Calculated properties

According to DD-PBE0 on HSE06 geometries, a substitutional iron impurity at the yttrium site in cubic Y<sub>2</sub>O<sub>3</sub> (charge +1, spin 2, on the Y site with 6 O at a mean 2.28 Å, about Ci symmetry, nucleus: Y with 6 O at 2.25 to 2.43 Å, 3.48 Å from the atom with the most spin, mean of 2 alike) (remark: hardly checked against measurements for such a metal; the isotropic part lacks core polarization) has a ⁸⁹Y Fermi contact coupling a<sub>iso</sub> of -0.93 MHz and a ⁸⁹Y dipolar hyperfine coupling constant T (A∥ = A<sub>iso</sub> + 2T) of -0.15 MHz. According to DFT-HSE06, Y on Ge's site in diamond-cubic Ge [Fd-3m] (at the measured lattice, charge 0, spin 1/2, about C3v symmetry, nucleus: Y with 10 Ge at 2.69 to 3.58 Å, part of the defect, 3.58 Å from the atom with the most spin) (remark: this charge is never the stable one; probably depends on the cell's size; sensitive to the k-mesh; the isotropic part lacks core polarization) has a ⁸⁹Y Fermi contact coupling a<sub>iso</sub> of -50.6 MHz and a ⁸⁹Y dipolar hyperfine coupling constant T (A∥ = A<sub>iso</sub> + 2T) of -1.25 MHz. According to DD-PBE0 on HSE06 geometries, Y on Zr's site next to Y on Zr's site in HfZrO4 [Pc] (polar orthorhombic phase, Hf and Zr in alternate (001) planes, charge -1, spin 1/2, about C1 symmetry, nucleus: Y with 8 O at 2.15 to 3.05 Å, part of the defect, 2.4 Å from the atom with the most spin) (remark: this charge is never the stable one; the isotropic part lacks core polarization) has a ⁸⁹Y Fermi contact coupling a<sub>iso</sub> of 1.06 MHz and a ⁸⁹Y dipolar hyperfine coupling constant T (A∥ = A<sub>iso</sub> + 2T) of -0.60 MHz. At the r2SCAN on HSE06 geometries level, a substitutional aluminum impurity at the lanthanum site next to a substitutional yttrium impurity at the lanthanum site in A-La<sub>2</sub>O<sub>3</sub> (charge -1, spin 1/2, about Cs symmetry, nucleus: Y with 7 O at 2.20 to 2.99 Å and 1 Al at 3.19 Å, part of the defect and with the most spin) (remark: the isotropic part lacks core polarization) shows a ⁸⁹Y Fermi contact coupling a<sub>iso</sub> of -4.83 MHz and a ⁸⁹Y dipolar hyperfine coupling constant T (A∥ = A<sub>iso</sub> + 2T) of -1.04 MHz. According to DD-PBE0 on HSE06 geometries, a substitutional yttrium impurity at the silicon site in zinc-blende Si<sub>0.5</sub>Ge<sub>0.5</sub> (an ordered alloy, charge 0, spin 1/2, about Cs symmetry, nucleus: Y with 4 Ge at 2.73 to 2.82 Å and 1 Si at 3.33 Å, part of the defect, 2.82 Å from the atom with the most spin) (remark: sensitive to the k-mesh; rough, as it's sensitive to the k-mesh; the isotropic part lacks core polarization) has a ⁸⁹Y Fermi contact coupling a<sub>iso</sub> of -1.75 MHz and a ⁸⁹Y dipolar hyperfine coupling constant T (A∥ = A<sub>iso</sub> + 2T) of -4.57 MHz. At the r2SCAN on HSE06 geometries level, a substitutional nitrogen impurity at the oxygen site next to a substitutional yttrium impurity at the hafnium site in m-HfO<sub>2</sub> (charge +3, spin 1/2, on the O site with 3 Hf at a mean 2.08 Å, about C1 symmetry, nucleus: Y with 6 O at 2.11 to 2.30 Å and 1 N at 2.95 Å, part of the defect, 2.95 Å from the atom with the most spin) (remark: the isotropic part lacks core polarization) shows a ⁸⁹Y Fermi contact coupling a<sub>iso</sub> of 0.98 MHz and a ⁸⁹Y dipolar hyperfine coupling constant T (A∥ = A<sub>iso</sub> + 2T) of -0.12 MHz. According to r2SCAN on HSE06 geometries, a substitutional yttrium impurity at the zirconium site next to a substitutional yttrium impurity at the zirconium site in zircon (ZrSiO<sub>4</sub>) (charge -1, spin 1/2, about Cs symmetry, nucleus: Y with 8 O at 2.22 to 2.47 Å, part of the defect, 2.47 Å from the atom with the most spin) (remark: the isotropic part lacks core polarization) has a ⁸⁹Y Fermi contact coupling a<sub>iso</sub> of 2.76 MHz and a ⁸⁹Y dipolar hyperfine coupling constant T (A∥ = A<sub>iso</sub> + 2T) of 0.14 MHz. At the PBEsol on HSE06 geometries level, a substitutional carbon impurity at the oxygen site next to a substitutional yttrium impurity at the zirconium site in monoclinic ZrO<sub>2</sub> [P2<sub>1</sub>/c] (charge +2, spin 1/2, on the O site with 3 Zr at a mean 2.09 Å, about C1 symmetry, nucleus: Y with 6 O at 2.15 to 2.30 Å and 1 C at 2.67 Å, part of the defect, 2.67 Å from the atom with the most spin) (remark: the isotropic part lacks core polarization) shows a ⁸⁹Y Fermi contact coupling a<sub>iso</sub> of 1.40 MHz and a ⁸⁹Y dipolar hyperfine coupling constant T (A∥ = A<sub>iso</sub> + 2T) of -0.26 MHz. At the r2SCAN on HSE06 geometries level, a substitutional boron impurity at the silicon site next to a substitutional yttrium impurity at the hafnium site in hafnon (HfSiO<sub>4</sub>) (charge -1, spin 1/2, about Cs symmetry, nucleus: Y with 8 O at 2.22 to 2.44 Å, part of the defect, 2.44 Å from the atom with the most spin) (remark: the isotropic part lacks core polarization) shows a ⁸⁹Y Fermi contact coupling a<sub>iso</sub> of -11.3 MHz and a ⁸⁹Y dipolar hyperfine coupling constant T (A∥ = A<sub>iso</sub> + 2T) of -3.18 MHz.